Simulation summary

## LiLuO2 (space group R-3m)
DFT-HSE06 results
calculated minimum direct energy gap: 6.30 eV

## Bi2MgBa2 (space group Ibam)
DFT-HSE06 results
calculated minimum direct energy gap: 1.06 eV